LC-ωPBE-D3(BJ)/SMD//B3LYP-D4 with no outer waters run on aqueous conversion of [Cu(CH3S)(H2O)4]⁺ (square pyramidal, doublet, ligand bound by 1 thiol S) to [Cu(CH3S)(H2O)3]⁺ (tetrahedral, doublet, ligand bound by 1 thiol S), balanced by liquid water; ligand, in any protonation state: methanethiolate (remark: not checked against measurements) finished: change in standard Gibbs free energy at 25 °C = -6.5 kJ mol⁻¹